DFT results

baddeleyite (zirconium(IV) oxide), Ge(Zr)–Hf(Zr) center, charge +1, spin 1/2, about C1 symmetry, nucleus: Zr with 7 O at 2.03 to 2.22 Å, 2.22 Å from the atom with the most spin / HSE (remark: the isotropic part lacks core polarization) / ⁹¹Zr anisotropic hyperfine coupling constant b (A∥ = a + 2b) -0.55 MHz